Calculated properties

With PBEsol, we obtain for Cd substituting for Ga (site 1 of 3) in Ca2IrPd3Ga4 in C222 (1 in 12) a density of states within about 0.4 eV of the Fermi level of 0.424 states/eV per atom.

Calculations on germanium-site palladium in Hf2Ge in #140 (12.5% Pd substitution) with r2SCAN yield a density of states within about 0.4 eV of the Fermi level of 0.565 states/eV per atom.

With r2SCAN, we obtain for FeCo3Ni8 in #162 a density of states within about 0.4 eV of the Fermi level of 0.927 states/eV per atom, a spin polarisation near the Fermi level of -69.93 % and a largest spin moment on one atom of 3.041 μB.

Calculations on a neutral missing yttrium atom (site 1 of 2) in CaY2ZrP4 in #10 (32-atom supercell) with LDA yield a density of states within about 0.4 eV of the Fermi level of 0.356 states/eV per atom.